Simulation summary

Crystal	Symmetry	Functional	Remark	GeSe–SnSe mixing energy (I4/m endmembers as reference) [meV per atom]
SnGeSe2	Cm	revTPSS	doubtful: it includes the strain energy of another functional's geometry	6.056